Calculated properties

r²SCAN predicts that neutral antisite Sb on the In sublattice in InAl<sub>3</sub>As<sub>2</sub>Sb<sub>2</sub> [Cmm2] (32-atom cell) has a mean radial displacement of the defect's first coordination shell (positive outward) of 0.120 Å and a max. displacement of host atoms of 0.276 Å.
HSE06 gives a neutral vacancy on the Te sublattice in La<sub>6</sub>IrTe<sub>2</sub> [P31m] (27-atom cell, from the pure elements) (remark: doubtful: it includes the strain energy of another functional's geometry) a formation enthalpy of 4.65 eV.
r2SCAN+D3(BJ) gives AgCuGeSe<sub>3</sub> [Cc] (remark: doubtful: it includes the strain energy of another functional's geometry) a heat of formation of -0.23 eV per atom.
r²SCAN predicts that Na<sub>5</sub>HCl<sub>2</sub>F<sub>2</sub> [C2/m] has a V/N of 16.4 A^3/atom.
OFR2 predicts that K<sub>2</sub>CuO<sub>2</sub> [I4/mmm] (remark: doubtful: it includes the strain energy of another functional's geometry) has a heat of formation of -1.08 eV per atom.
PBEsol predicts that TiMnGe [Ima2] has a density of states N(E) averaged over approximately E<sub>F</sub> ± 0.4 eV of 0.756 states/eV per atom, a spin polarization near E<sub>F</sub> of -31.88 % and a largest on-site spin moment of 1.964 μB.
PBEsol predicts that cubic Laves phase GdNi<sub>2</sub> has a density of states N(E) averaged over approximately E<sub>F</sub> ± 0.4 eV of 0.699 states/eV per atom, a spin polarization near E<sub>F</sub> of -3.76 % and a largest on-site spin moment of 6.992 μB.
rVV10 predicts that a sheet of PbSnSSe [Pm] (1 layer) has a cleavage energy E<sub>cl</sub> of 0.60 J/m2.